DFT results

Calculations on OH incorporated substitutionally on the selenium sublattice of a free-standing InSe monolayer with HSE06 (remark: a lower bound, as the guest's own compounds aren't counted; not checked against measurements) yield a neutral formation energy, In-rich, with O from O2 gas and H from H2 gas of -1.62 eV and a neutral formation energy, Se-rich, with O from O2 gas and H from H2 gas of -0.33 eV.
With rev-vdW-DF2, we obtain for Ir_Mo in free-standing monolayer 2H-MoS2 (remark: a lower bound, as the guest's own compounds aren't counted; not checked against measurements) a formation energy at q = 0 under molybdenum-rich conditions with face-centered cubic iridium as the Ir source of 4.26 eV and a formation energy at q = 0 under sulfur-rich conditions with face-centered cubic iridium as the Ir source of 1.59 eV.
Calculations on Mo on Si's site in free-standing monolayer MoSi2N4 with HSE06 (remark: not checked against measurements) yield a formation energy when neutral (from bcc Mo and diamond-structure Si) of 4.53 eV.
With HSE06, we obtain for N on Se's site in free-standing monolayer MoSSe (Janus 2H) (remark: not checked against measurements) an uncharged-defect formation energy (μ from N2 gas and solid Se) of 1.75 eV.
With r2SCAN+rVV10, we obtain for OH occupying one S site in an unsupported 1T-phase SnS2 monolayer (remark: depends on the cell's size; a lower bound, as the guest's own compounds aren't counted; not checked against measurements) a neutral formation energy, Sn-rich, with O from O2 gas and H from H2 gas of -2.29 eV and a neutral formation energy, S-rich, with O from O2 gas and H from H2 gas of -1.60 eV.
Calculations on P_Te in free-standing monolayer 2H-MoTe2 with rev-vdW-DF2 (remark: not checked against measurements) yield a formation energy when neutral (from black P and solid Te) of 0.56 eV.
Calculations on free-standing 2H-phase WSe2 monolayer with one Se atom replaced by SH with r2SCAN+rVV10 (remark: a lower bound, as the guest's own compounds aren't counted; not checked against measurements) yield a formation energy when neutral (W-rich, with S from α-S and H from H2 gas) of 0.16 eV and a formation energy when neutral (Se-rich, with S from α-S and H from H2 gas) of 0.97 eV.
With r2SCAN+rVV10, we obtain for Ge_Sn defect in a free-standing 1T-SnSe2 monolayer (remark: a lower bound, as the guest's own compounds aren't counted; not checked against measurements) an E^f(q = 0) at the Sn-rich limit, Ge chemical potential set by bulk Ge in the diamond structure of 0.96 eV and an E^f(q = 0) at the Se-rich limit, Ge chemical potential set by bulk Ge in the diamond structure of -0.15 eV.
With HSE06, we obtain for free-standing 2H-phase MoSe2 monolayer with one Se atom replaced by CH (remark: not checked against measurements) a formation energy when neutral (from graphite, H2 gas and solid Se) of 2.58 eV.
With rev-vdW-DF2, we obtain for W vacancy in freestanding monolayer WSi2N4 (remark: not checked against measurements) a neutral defect formation energy referenced to bcc W of 7.29 eV.
With HSE06, we obtain for freestanding monolayer h-BN with Zn substituted at the B site (remark: depends on the cell's size; not checked against measurements) a formation energy when neutral (from hcp Zn and α-B) of 7.15 eV.
With HSE06, we obtain for Cl_Te in free-standing monolayer 2H-WTe2 (remark: depends on the cell's size; a lower bound, as the guest's own compounds aren't counted; not checked against measurements) a neutral defect formation energy (W-rich, Cl from Cl2 gas) of 0.50 eV and a neutral defect formation energy (Te-rich, Cl from Cl2 gas) of 0.70 eV.
With rev-vdW-DF2, we obtain for SH on P's site in free-standing monolayer phosphorene (remark: not checked against measurements) a formation energy when neutral (from α-S, H2 gas and black P) of 0.29 eV and a formation energy when neutral (with P from the monolayer itself and the rest from the elements) of 0.40 eV.
With rev-vdW-DF2, we obtain for W adatom on free-standing monolayer 2H-WS2 (remark: the same atoms are lower as another defect; not checked against measurements) a neutral defect formation energy referenced to bcc W of 6.29 eV, a defect formation energy in the neutral charge state, W-rich limit of 6.29 eV and a defect formation energy in the neutral charge state, S-rich limit of 8.78 eV.
Calculations on Y_Hf defect in a free-standing 1T-HfS2 monolayer with r2SCAN+rVV10 (remark: depends on the cell's size; a lower bound, as the guest's own compounds aren't counted; not checked against measurements) yield a neutral-state formation energy at Hf-rich chemical potentials, with hexagonal close-packed yttrium as the Y source of 0.56 eV and a neutral-state formation energy at S-rich chemical potentials, with hexagonal close-packed yttrium as the Y source of -4.65 eV.
With rev-vdW-DF2, we obtain for vacant Zr site in free-standing monolayer 1T-ZrS2 (remark: depends on the cell's size; not checked against measurements) a formation energy of the neutral defect relative to hcp Zr of 6.99 eV, a defect formation energy in the neutral charge state, Zr-rich limit of 6.99 eV and a defect formation energy in the neutral charge state, S-rich limit of 2.29 eV.